DFT results

HISS predicts that a vacant Zn site in ZnGaInO4 (#10) (cation-ordered structure, total magnetic moment 0 μB for q = 0 and 1 μB for q = -1, metastable configuration at q = 0) (remark: one charge is never the lowest (negative U); may be a broken-symmetry spin state) has an offset ΔQ of the potential energy curve minima for charge states 0 and -1 of 3.40 amu^½ Å and a maximum atomic displacement between charge states 0 and -1 of 0.23 Å.

rev-vdW-DF2 predicts that HCHO adsorbed on the Co(0001) surface has a shortest C-Co distance (adsorbate C, surface Co) of 2.05 Å, a shortest H-Co distance (adsorbate H, surface Co) of 1.79 Å, a shortest O-Co distance (adsorbate O, surface Co) of 2.02 Å, a longest carbon-hydrogen bond length in the adsorbate of 1.16 Å and an intra-adsorbate C–O bond length of 1.36 Å.

rev-vdW-DF2 predicts that an ordered monolayer of the carboxylic acid C13H26O2 (R-COOH → RCOO* + ½ H2, R = dodecyl) on pristine (110) facet of W (4.04 molecules per square nanometre, with 2 in the computational cell) (remark: this kind of calculation missed its lab check; such tilts were far too large) has an average cant angle of the tails, measured from the surface normal of 44 deg.

LAK on r²SCAN geometries predicts that rhombohedral InGaZnO4 (R3m) with Ta substituting for 25% of the Ga (3.1×10²¹ dopants per cm³) (host crystal with unmixed Ga and Zn layers at its undoped r2SCAN lattice constants, regularly spaced neutral dopants, without spin-orbit effects) (remark: the same calculation in HSE06 missed its lab check; dopant states pin the Fermi level, so the carrier count is an estimate) has a rigid-band blue shift of the absorption edge of the undoped host at the same electron density of 2.207 eV, an optical effective mass of the undoped host in the rigid-band approximation at the same electron concentration of 0.673 mₑ and an unscreened ħω_p (undoped host, rigid bands, same electron concentration) of 2.86 eV.

HSE06 on r²SCAN geometries predicts that an O atom (neighbours Ga at 1.81 Å (which has 3 O), Ga at 2.01 Å (5 O), Ga at 2.11 Å (5 O); 3.0 Å from the defect) at an O vacancy holding one H (charge 0; as H on metal; the missing O was bonded to 3 Ga; nearest metals Ga at 1.3 Å, Ga at 1.7 Å, Ga at 2.8 Å, Ga at 3.3 Å and Ga at 3.5 Å) in amorphous Ga-Zn oxide (Ga:Zn = 5:1) (remark: not checked against measurements; a learned potential made the glass; this form is never the stable one in HSE06) has an A_iso(¹⁷O) of -30.7 MHz, a smallest-magnitude principal value of the ¹⁷O hyperfine tensor of -20.6 MHz, a ¹⁷O hyperfine principal value (intermediate in magnitude) of -21.4 MHz and a largest-magnitude principal value of the ¹⁷O hyperfine tensor of -50.0 MHz.

r²SCAN gives an O atom (bonded to 3 In; 2.37 Å from the defect) at an O vacancy holding two H (charge 0; as two H on metals; the missing O was bonded to 4 In; nearest metals In at 2.0 Å, In at 2.1 Å, In at 2.9 Å, In at 3.2 Å and In at 3.6 Å) in non-crystalline In2O3 (remark: such values missed their lab check; a learned potential made the glass; the structure isn't a minimum in HSE06) a C_Q (e²qQ/h) of ¹⁷O of 4.08 MHz and an EFG asymmetry parameter η of 0.45.

r²SCAN predicts that an ordered alloy with Al substituting for 1 of 4 Ga atoms in GaN (#186) (wurtzite phase, neutral Ga3AlN4 cell with P3m1 symmetry, Al ordered in complete (0001) layers, under uniaxial tensile stress along [0001]) has a true stress at 14% elongation of 36.4 GPa, a true stress at 14.5% elongation of 36.2 GPa, a true stress at 15% elongation of 35.9 GPa, a true stress at 15.6% elongation of 35.4 GPa, a true stress at 16.2% elongation of 34.6 GPa and a true stress at 17.5% elongation of 31.5 GPa.

scalar-relativistic r²SCAN gives a pair of neutral Mg and La atoms in vacuum (positive sign corresponds to δ+ on La, lowest electronic state obtained) a dipole moment at a separation of 1.2 Å of 3.97 D, a dipole moment at a separation of 1.3 Å of 4.12 D, a dipole moment at a separation of 1.4 Å of 4.19 D, a dipole moment at a separation of 1.5 Å of 4.35 D, a dipole moment at a separation of 1.6 Å of 4.52 D and a dipole moment at a separation of 1.8 Å of 4.45 D.

r²SCAN on r²SCAN+rVV10 geometries gives one CH4 molecule in densified form of amorphous SiO2 (at the migration bottleneck of one glass model, inside a ring with 9 Si and 9 O members, centred 2.17 Å from the nearest atom before gas insertion, tightest contact 2.05 Å from guest H to host O) (remark: not checked against measurements; the glass is a bond-switching model) a permeation barrier (highest point on the lowest-barrier path through the glass, relative to the free gas) of 2.93 eV and a migration barrier from the lowest-energy site to the highest saddle point on the most favorable path through the glass of 2.49 eV.

rev-vdW-DF2 gives the band of the wag of CH2 bonded to C and Si (mixed with the rock of CH3 bonded to C; one mode per cell) at the reacting site after the step Si-H* + Si(nPr)(OMe)3 → Si-Si(nPr)(OMe)2* + MeOH on Si(100)-(2×1), with one H on each dimer atom (1.2 nm² cell) (remark: the product may have lower forms) a harmonic frequency of 1176 cm-1.

ωB97M-V/C-PCM//B3LYP-D4 gives the cleavage of the Si–N bond of the silicon nitride cluster model Si(NH2)F2-NH2 by H3PO4 in aqueous solution (associative pathway, 3 additional explicit waters, etchant concentration 1 mol/L) (remark: this method missed its lab check; ωB97M-V's Si-N barriers are far below those from measured etch rates) a ΔG‡ at 25 °C (maximum rise in G from the reactants or any prior minimum) of 59.6 kJ/mol and a log₁₀(k_TST/s⁻¹) per bond (25 °C, [etchant] = 1 M) of 2.3.

PBEsol on r²SCAN geometries predicts that Sb on N's site at the I2 stacking fault on (0001) in InN (P63mc) (charge 0) (remark: not checked against measurements) has an E_seg at the site nearest the fault plane, negative for binding of -0.170 eV.

optB88-vdW//rev-vdW-DF2 gives the reaction NH3* + Br* → NH2* + HBr* on Si-terminated ZrSi2(021) (axes c < a < b) (remark: the same calculation in rev-vdW-DF2 missed its lab check) a reaction barrier referenced to the separately adsorbed reactants of 1.35 eV.

harmonic transition-state theory on r²SCAN+rVV10//rev-vdW-DF2 predicts that the surface reaction CHC(O)CHCO(ads) + O(ads) → CC(O)CHCO(ads) + OH(ads) on Ru(10-11) (remark: the same calculation in rev-vdW-DF2 missed its lab check on barriers) has a log10 of the forward reaction rate per site in s⁻¹ at unit coverages and 200 °C of -4.1, a log10 of the forward reaction rate per site in s⁻¹ at unit coverages and 300 °C of -1.1, a log10 of the forward reaction rate per site in s⁻¹ at unit coverages and 400 °C of 1.0 and a log10 of the reverse rate coefficient in s⁻¹ per surface site at 300 °C, for unit coverages of the reacting species of -0.6.

rev-vdW-DF2//r²SCAN+rVV10 gives the reaction CH3* + H* → CH4(g) (recombinative desorption) at two bonded surface atoms (Al-CH3 and N-H) on otherwise clean GaN(10-10) surface (slab model with a 1.32 nm² lateral cell) (remark: r2SCAN+rVV10 missed its lab check on barriers) a reaction barrier of 1.86 eV.

LDA predicts that the polar Pca2₁ phase of HfO2 with 3.12 cat.% Al and 3.12 cat.% V (σ = 0, Hf30AlVO64 SQS (one configuration), monodomain, direction 1 = longest axis, direction 3 = +P defined from the fluorite structure) (remark: not checked against measurements) has an elastic constant C11 of 362 GPa, an elastic constant C22 of 390 GPa, an elastic constant C33 of 391 GPa, an elastic constant C23 of 127 GPa, an elastic constant C13 of 109 GPa and an elastic constant C12 of 136 GPa.